Computed values

When Zr7As8 (No. 225) is calculated with r2SCAN+rVV10, the elastic shear modulus is 67 GPa and the E is 168 GPa.
We ran DFT (r2SCAN) on TiMnFeCo (No. 216) and found that its elastic shear modulus is 55 GPa and its E is 143 GPa.
We ran DFT (r2SCAN) on Ba2GeS4 (No. 62) and found that its elastic shear modulus is 12 GPa and its E is 31 GPa.
We ran DFT (r2SCAN) on AgCo2O4 (No. 10) and found that its elastic shear modulus is 34 GPa and its E is 92 GPa.
When ZrNb2S6 (No. 193) is calculated with r2SCAN+rVV10, the elastic shear modulus is 29 GPa and the E is 71 GPa.
We ran r2SCAN+rVV10 on Cs2TeSe2 (Cmc21) and found that its elastic shear modulus is 10 GPa and its E is 24 GPa.
When K3BiO (No. 12) is calculated with r2SCAN+rVV10, the elastic shear modulus is 6 GPa and the E is 16 GPa.
When BaNi3Co2O10 (No. 63) is calculated with r2SCAN+U+rVV10, the elastic shear modulus is 43 GPa and the E is 112 GPa.
We ran r2SCAN+rVV10 on C4HB3N3 (R-3m) and found that its elastic shear modulus is 106 GPa and its E is 256 GPa.
When Cu3TiTa3O11 (No. 167) is calculated with r2SCAN+U, the elastic shear modulus is 48 GPa and the E is 134 GPa.
When MgNiIn4Al4F30 (No. 2) is calculated with r2SCAN+rVV10, the elastic shear modulus is 40 GPa and the E is 91 GPa.
When V2WCr2As4 (No. 12) is calculated with DFT-PBEsol, the elastic shear modulus is 92 GPa and the E is 229 GPa.
We ran DFT (r2SCAN) on Fe3Pd13 (Amm2) and found that its elastic shear modulus is 60 GPa and its E is 163 GPa.
We ran r2SCAN+rVV10 on SrSnBi2 (No. 123) and found that its elastic shear modulus is 13 GPa and its E is 35 GPa.
We ran DFT (r2SCAN) on ZnBe3O4 (No. 121) and found that its elastic shear modulus is 113 GPa and its E is 286 GPa.
When Li3Y4Mg29 (No. 156) is calculated with DFT (r2SCAN), the elastic shear modulus is 16 GPa and the E is 41 GPa.